DFT results

crystal, symmetry, case, method, remark, formation energy with Fermi level in mid gap [eV]
MgGeTe2, No. 166, "point defect V_Ge, in the growth limit that most favours this defect", r²SCAN+rVV10 with HSE06 band edges, "further charges may be stable; Its formation energy is below zero at every Fermi level, so either the crystal takes up this defect in bulk, or a competing phase that would limit it isn't listed", -0.78
InAl3N4, Cm, "Mg on Al's site, site 2a at 0.75 0 0.09, in equilibrium with the phases into which the crystal would decompose", r²SCAN with HSE06 band edges, further charges may be stable, 0.19
ilmenite-type MgGeO3, -, "point defect H_i, in the growth limit that most favours this defect", r²SCAN with HSE06 band edges, -, 0.93
BaGe2As2, No. 105, "point defect V_Ge, lattice site 4e (0.16, 0.5, 0.61), growth environment where the defect forms most readily", r²SCAN+rVV10 with HSE06 band edges, -, 1.32
BeZnGe2As4, No. 82, "point defect V_Zn, in the growth limit that most favours this defect", r²SCAN with HSE06 band edges, -, 1.32
BaSrZn2O2Se2, No. 156, "point defect Li_Zn, Wyckoff 1c, x = 2/3, y = 1/3, z = 0.77, under growth conditions that most favour this defect", r²SCAN with HSE06 band edges, further charges may be stable, 0.24
CdGaSbS, No. 160, "point defect V_Cd, in the growth limit that most favours this defect", r²SCAN+rVV10 with HSE06 band edges, -, 1.24
RuGa2, No. 70, "point defect Si_Ga, in the growth limit that most favours this defect", r²SCAN with HSE06 band edges, -, 0.49
Sc2GeSe4, No. 227, "point defect H_i, in the growth limit that most favours this defect", r²SCAN+rVV10 with HSE06 band edges, further charges may be stable, 0.69
θ-Al2O3, No. 12, "point defect Cl_O, 4i, frac. coords. 0.16 0 0.61, growth conditions minimizing the defect's E_form", r²SCAN with HSE06 band edges, further charges may be stable, 1.11
ordered Hf0.75Zr0.25O2, No. 2, "point defect H_i, in the growth limit that most favours this defect", r²SCAN with HSE06 band edges, -, 1.00
Na2CuH3, No. 64, "point defect Co_Cu, host decomposition products as atomic reservoirs", r²SCAN with HSE06 band edges, -, 1.50
Ba5SnTe6, No. 12, "point defect V_Ba, 2a site at x = 0, y = 0, z = 0, growth conditions giving the lowest defect formation energy", r²SCAN+rVV10 with HSE06 band edges, further charges may be stable, 0.54
ScOCl, No. 59, "point defect Se_Cl, in the growth limit that most favours this defect", r²SCAN+rVV10 with HSE06 band edges, further charges may be stable, 1.38
SnGeS3, No. 14, "point defect Al_Ge, in the growth limit that most favours this defect", r²SCAN+rVV10 with HSE06 band edges, further charges may be stable, -0.22
IrS2, Pnma, "interstitial H, in the growth that favours it most", r²SCAN with HSE06 band edges, -, 0.85
Cu2ZnSiTeS3, Cm, "N on S's site, site 2a at 0.86 0 0.71, in the growth that favours it most", r²SCAN with HSE06 band edges, further charges may be stable, 2.13
krieselite (Al2GeO4F2), -, "point defect V_F, in the growth limit that most favours this defect", r²SCAN with HSE06 band edges, further charges may be stable, 0.92
smithsonite (ZnCO3), -, "point defect H_i, in the growth limit that most favours this defect", r²SCAN with HSE06 band edges, -, 1.79
BaGe2O5, No. 64, "point defect N_O, Wyckoff position 8f (0, 0.17, 0.4), at the chemical potential limit most favorable to the defect", r²SCAN with HSE06 band edges, -, 2.80
Cd4Se3S, Pmn21, "Se on Cd's site, site 2a at 0 0.83 0.48, in the growth that favours it most", r²SCAN+rVV10 with HSE06 band edges, further charges may be stable, 1.51
lapieite (CuNiSbS3), -, "point defect Ni_Cu, in the growth limit that most favours this defect", r²SCAN with HSE06 band edges, -, 0.33
Ag2BiSbSe4, No. 74, "point defect F_Se, 8i, frac. coords. 0.24 0.25 0.0, growth conditions minimizing the defect's E_form", r²SCAN with HSE06 band edges, further charges may be stable, 0.87
GaAlO3, No. 155, "point defect O_i, in the growth limit that most favours this defect", r²SCAN with HSE06 band edges, further charges may be stable, 4.48
Ba5Si2N6, No. 19, "point defect V_N, lattice site 4a (0.16 0.74 0.71), host decomposition products as atomic reservoirs", r²SCAN with HSE06 band edges, further charges may be stable, 1.72
ZnGa2S4, No. 111, "point defect F_S, in the growth limit that most favours this defect", r²SCAN with HSE06 band edges, further charges may be stable, 1.10
BaHfSi3O9, P-6c2, "F on O's site, site 12l at 0.09 0.41 0.12, in the growth that favours it most", r²SCAN with HSE06 band edges, -, 0.19
2H-WS2, -, "point defect Bi_S, in the growth limit that most favours this defect", r²SCAN+rVV10 with HSE06 band edges, -, 1.37
alpha-V2O5, -, "point defect O_i, in the growth limit that most favours this defect", r²SCAN+rVV10 with HSE06 band edges, further charges may be stable, 1.83
BaAgScS3, No. 62, "point defect N_S, 4c site (0.41, 0.25, 0.07), most favorable growth conditions for this defect", r²SCAN with HSE06 band edges, -, 2.66
CaBi6V4O20, No. 2, "point defect La_Ca, in the growth limit that most favours this defect", r²SCAN with HSE06 band edges, further charges may be stable, -0.76
marcasite FeTe2, No. 58, "point defect Se_Te, in the growth limit that most favours this defect", r²SCAN with HSE06 band edges, -, 0.47